Simulation summary

r2SCAN+rVV10 predicts that triclinic C₅H₁₀Cl₄N₃O₂P₃ in P-1, no. 2 has a calculated minimum direct band gap of 4.71 eV.
r2SCAN gives rhombohedral FeTi₃S₆ in R-3, no. 148 a Ti–S nearest-neighbor distance of 2.44 Å and a Fe–S nearest-neighbor distance of 2.45 Å.
HSE06 predicts that β-SnB₄O₇ has a calculated band gap of 4.80 eV.
r2SCAN+rVV10 gives monoclinic Ba₆As₃S in P2₁/c, no. 14 an electron occupation of the 3p subshell per sulfur atom of 5.5 and an EF-referenced center of mass of the occupied S 3p partial DOS of -3.82 eV.
r2SCAN+SOC gives triclinic C₉H₉N₃O₆ in P-1, no. 2 a spin splitting of the valence band of 0.00 meV, a valence-band spin-splitting strength αv of 0.00 eV Å, an energy separation of the spin-split conduction bands of 0.00 meV and a coefficient α of the linear-in-k spin splitting in the conduction band of 0.00 eV Å.
r2SCAN shifted to the HSE06 gap gives trigonal K₃Na(NO₃)₂ in P-3m1, no. 164 a static index of refraction (electronic only) of 1.57, a high-frequency relative permittivity of 2.48, an optical constant n at 589 nm of 1.62, an optical anisotropy Δn in the long-wavelength limit of 0.109, a birefringence (λ = 589 nm) of 0.101 and a νd of 12.
r2SCAN predicts that orthorhombic Au₃Zn₁₃ in Amm2, no. 38 has a worst-axis resistivity scaling figure of merit ρ0 × λ of 10.6 ×10⁻¹⁶ Ω m².
r2SCAN+U gives monoclinic Ca₂MnTaO₆ in P2₁/c, no. 14 a valence-band separation Ev1 − Ev2 within the VBM spin channel of 0.00 eV.